Simulation summary

1. GeSbTe$_{3}$ (P$\bar{3}$1m): r2SCAN+rVV10 κ$_{lat}$ along the a axis at 300 K from the phonon Boltzmann equation in r2SCAN 2.17 W/(m·K), κ$_{lat}$,b (300 K, BTE, r2SCAN) 2.17 W/(m·K), κ$_{L}$ along c at 300 K (r2SCAN-BTE) 0.86 W/(m·K), mean free path above which phonons carry half of the heat at 300 K (Boltzmann transport, r²SCAN) 32.4 nm, average lattice thermal conductivity κ$_{L}$ at 300 K without isotope scattering (Boltzmann transport equation, r2SCAN) 1.74 W/(m·K), proportion of heat-carrying phonon scattering due to four-phonon interactions in an r2SCAN BTE calculation at 300 K 8.6 %